Zr11Rh4In9 (Cmmm); DFT-r2SCAN; nearest neighbours (Zr–Rh) 2.70 Å; nearest neighbours (Rh–In) 2.90 Å; nearest neighbours (Zr–In) 3.03 Å
IrRhCa<sub>4</sub> (C2/c); DFT-r2SCAN; nearest neighbours (Ca–Rh) 2.86 Å; nearest neighbours (Ca–Ir) 2.88 Å
Ba5Cu2 (C2/c); DFT-r2SCAN; nearest neighbours (Ba–Cu) 3.29 Å
LaCu4Si3 (P4/mmm); DFT-r2SCAN; nearest neighbours (Cu–Si) 2.41 Å; nearest neighbours (Si–Si) 2.41 Å; nearest neighbours (La–Si) 3.13 Å
Pt<sub>2</sub>LaP<sub>2</sub> (P4/nmm); DFT-r2SCAN; nearest neighbours (Pt–P) 2.42 Å; nearest neighbours (La–P) 3.20 Å
FeAg<sub>3</sub>Cl<sub>2</sub>F<sub>6</sub> (C2/m); r2SCAN+U; nearest neighbours (Fe–F) 1.89 Å; nearest neighbours (Ag–F) 2.25 Å; nearest neighbours (Ag–Cl) 2.43 Å
AlMgYCa (P4mm); DFT-r2SCAN; nearest neighbours (Y–Al) 3.14 Å; nearest neighbours (Ca–Al) 3.24 Å; nearest neighbours (Y–Mg) 3.30 Å
YbTl<sub>3</sub>Cl<sub>6</sub> (P2<sub>1</sub>/c); r2SCAN+rVV10; nearest neighbours (Yb–Cl) 2.60 Å; nearest neighbours (Tl–Cl) 3.07 Å
W<sub>3</sub>AlO<sub>8</sub> (P-1); r2SCAN+U; nearest neighbours (Al–O) 1.86 Å; nearest neighbours (W–O) 1.88 Å
Ga<sub>2</sub>SrO<sub>4</sub> (I-42d); DFT-r2SCAN; nearest neighbours (Ga–O) 1.86 Å; nearest neighbours (Sr–O) 2.42 Å
Ca3Rh2Ga9 (Immm); DFT-r2SCAN; nearest neighbours (Ga–Ga) 2.55 Å; nearest neighbours (Rh–Ga) 2.59 Å; nearest neighbours (Ca–Ga) 3.07 Å
InNi<sub>2</sub>Sr<sub>2</sub> (Immm); DFT-r2SCAN; nearest neighbours (Ni–Ni) 2.42 Å; nearest neighbours (Ni–In) 2.70 Å; nearest neighbours (Sr–Ni) 3.12 Å
Al<sub>4</sub>Mg<sub>3</sub> (R-3m); DFT-r2SCAN; nearest neighbours (Al–Al) 2.69 Å; nearest neighbours (Mg–Al) 2.79 Å
Co<sub>3</sub>Fe (Pm-3m); DFT-r2SCAN; nearest neighbours (Fe–Co) 2.50 Å
ZnDyCsS<sub>3</sub> (Cmcm); r2SCAN+rVV10; nearest neighbours (Zn–S) 2.30 Å; nearest neighbours (Dy–S) 2.74 Å; nearest neighbours (Cs–S) 3.50 Å
Au<sub>2</sub>CaSb<sub>2</sub> (P2<sub>1</sub>/m); r2SCAN+rVV10; nearest neighbours (Au–Sb) 2.65 Å; nearest neighbours (Ca–Au) 3.00 Å
PdMn<sub>2</sub>Cl<sub>8</sub> (C2/m); r2SCAN+U+rVV10; nearest neighbours (Mn–Cl) 2.20 Å; nearest neighbours (Pd–Cl) 2.31 Å
SnIn<sub>2</sub>Ir (Cmcm); DFT-r2SCAN; nearest neighbours (Ir–Sn) 2.77 Å; nearest neighbours (Ir–In) 2.80 Å
Sc3Sn5 (Fddd); DFT-r2SCAN; nearest neighbours (Sn–Sn) 2.84 Å; nearest neighbours (Sc–Sn) 2.95 Å
Co<sub>2</sub>Fe<sub>5</sub> (I4/mmm); DFT-r2SCAN; nearest neighbours (Fe–Co) 2.45 Å; nearest neighbours (Fe–Fe) 2.46 Å
Ti2FeRu4RhB2 (P2/m); DFT-r2SCAN; nearest neighbours (Ru–B) 2.13 Å; nearest neighbours (Rh–B) 2.17 Å; nearest neighbours (Fe–Ru) 2.52 Å; nearest neighbours (Fe–Rh) 2.53 Å; nearest neighbours (Ti–B) 2.54 Å
InZnIr<sub>2</sub> (P4/mmm); DFT-r2SCAN; nearest neighbours (Ir–Zn) 2.63 Å; nearest neighbours (Ir–In) 2.76 Å
CrTiSi (Pnma); DFT-r2SCAN; nearest neighbours (Cr–Si) 2.41 Å; nearest neighbours (Ti–Si) 2.56 Å
Tl3ReClF6 (P4/mbm); DFT-r2SCAN; nearest neighbours (Re–F) 1.96 Å; nearest neighbours (Tl–F) 2.98 Å; nearest neighbours (Tl–Cl) 3.09 Å